First-principles data

[SCAN+rVV10] YMn2Ga2C (P4/mmm): density of states within about 0.2 eV of the Fermi level = 0.347 states/eV per atom, spin polarisation near the Fermi level = 28.90 %, largest spin moment on one atom = 2.984 μB
[hybrid DFT (HSE06)] AlRh2Mg (P4/mmm, no. 123): density of states within about 0.2 eV of the Fermi level = 0.226 states/eV per atom, mean Fermi velocity = 10.14 10⁵ m/s
[DFT (r2SCAN)] MoW2Ta (Immm, no. 71), at a pressure of 8 GPa: density of states within about 0.2 eV of the Fermi level = 0.362 states/eV per atom, mean Fermi velocity = 8.186 10⁵ m/s
[r²SCAN+rVV10] Cu2Al3 (I4/mmm, no. 139), at a pressure of 4 GPa: density of states within about 0.2 eV of the Fermi level = 0.319 states/eV per atom
[optB88-vdW] Nb4AsP3 (C2), +0.75% biaxial strain in the (001) plane: density of states within about 0.2 eV of the Fermi level = 0.139 states/eV per atom
[LAK] GaZnPt (P-62m, no. 189): density of states within about 0.2 eV of the Fermi level = 0.229 states/eV per atom
[WC] Zr2BTe (R-3m, no. 166): density of states within about 0.2 eV of the Fermi level = 0.464 states/eV per atom, mean Fermi velocity = 4.709 10⁵ m/s
[DFT (r2SCAN)] BiIn2Au2Sb (R3m, no. 160): density of states within about 0.2 eV of the Fermi level = 0.366 states/eV per atom